Computed values

Sc₂UO₆ (space group P4₂/mnm) | DFT (r2SCAN) | in-plane (ab) electron effective mass 25 mₑ
OsBr5 (space group P-1) | r²SCAN+rVV10 | conduction-band effective mass along the [110] axis 2.6 mₑ | conduction-band effective mass at 7° from [011] 21 mₑ | conduction-band effective mass at 20° from [11̄1] 41 mₑ
Ca6Sb3As (space group P21/c) | r²SCAN+rVV10 | electron effective mass along [010] 0.90 mₑ | electron m* at 4° relative to the a axis 0.99 mₑ | electron effective mass at 4° from the normal to the ab plane 1.0 mₑ
lead feldspar (PbAl₂Si₂O₈) (space group C2/c) | DFT (r2SCAN) | conduction-band effective mass along the [101] axis 0.68 mₑ | electron effective mass along [010] 1.4 mₑ | effective mass of electrons at an angle of 24° to the crystallographic c axis 1.9 mₑ
K₃LiCd₂H₈ (space group P3̄m1) | DFT (r2SCAN) | in-plane (ab) electron effective mass 0.59 mₑ | electron effective mass along c 0.48 mₑ
CaGaTaO5 (space group C2/c) | DFT (r2SCAN) | effective mass of electrons at an angle of 3° to the crystallographic c axis 0.55 mₑ | electron mass in a direction 3° away from the perpendicular to the b–c plane 1.1 mₑ | electron effective mass along [010] 1.4 mₑ
C6H18Cl2MnN18O4 (space group P3) | r²SCAN+rVV10 | electron effective mass along c 8.3 mₑ
Rb2SnBr5Cl (space group I4mm) | r²SCAN+rVV10 | in-plane (ab) electron effective mass 0.36 mₑ | electron effective mass along c 0.39 mₑ
CaPdF₆ (space group P3̄1c) | DFT (r2SCAN) | in-plane (ab) electron effective mass 12 mₑ | electron effective mass along c 4.1 mₑ
Ba₃FeNb₂O₉ (space group C2/m) | r²SCAN+U | electron effective mass along [010] 0.83 mₑ | conduction-band effective mass at 8° from [101] 0.95 mₑ | effective mass of electrons at an angle of 27° to the crystallographic c axis 1.5 mₑ
Ca₃InN₃ (space group P6₃/m) | DFT (r2SCAN) | in-plane (ab) electron effective mass 0.22 mₑ | electron effective mass along c 0.33 mₑ
Ba₃SrCl₈ (space group I4/mmm) | r²SCAN+rVV10 | in-plane (ab) electron effective mass 0.81 mₑ | electron effective mass along c 0.96 mₑ
Pb₃O₂Br₂ (space group Pnma) | r²SCAN+rVV10 | electron effective mass along [100] 0.21 mₑ | electron effective mass along [010] 0.85 mₑ | electron effective mass along c 3.9 mₑ
AgMnF₄·4H₂O (space group P2₁/m) | r²SCAN+U+rVV10 | electron effective mass along [010] 2.6 mₑ | electron m* at 2° relative to the a axis 5.8 mₑ | electron effective mass at 2° from the normal to the ab plane 15 mₑ
C2H9Cl2NNiO4 (space group P21) | r²SCAN+U+rVV10 | conduction-band effective mass at 18° from [101] 18 mₑ | electron effective mass along [010] 23 mₑ
Rb₂SmTmS₄ (space group P2/m) | r²SCAN+rVV10 | electron effective mass along [010] 0.47 mₑ | electron mass in a direction 8° away from the perpendicular to the b–c plane 0.55 mₑ | effective mass of electrons at an angle of 8° to the crystallographic c axis 0.71 mₑ
europium aluminum borate (space group C2) | DFT (r2SCAN) | electron effective mass along [100] 16 mₑ | electron effective mass along [010] 37 mₑ
K6PuO6 (space group R-3) | DFT (r2SCAN) | in-plane (ab) electron effective mass 48 mₑ
Cs3RbOCl2 (space group Immm) | r²SCAN+rVV10 | electron effective mass along [100] 0.43 mₑ | electron effective mass along [010] 0.45 mₑ | electron effective mass along c 0.55 mₑ
Ba2AgScO4 (space group P4/mmm) | DFT (r2SCAN) | in-plane (ab) electron effective mass 1.2 mₑ | electron effective mass along c 4.2 mₑ
CrWF6 (space group R-3) | r²SCAN+U | in-plane (ab) electron effective mass 2.6 mₑ | electron effective mass along c 2.3 mₑ
SrLaAgSe₃ (space group Pnma) | r²SCAN+rVV10 | electron effective mass along [010] 0.52 mₑ | electron effective mass along c 1.4 mₑ | electron effective mass along [100] 1.4 mₑ
PbFCl-type EuIF | r²SCAN+rVV10 | in-plane (ab) electron effective mass 0.56 mₑ | electron effective mass along c 1.2 mₑ
K₂OsCdH₆ (space group P3̄m1) | DFT (r2SCAN) | in-plane (ab) electron effective mass 1.0 mₑ | electron effective mass along c 0.77 mₑ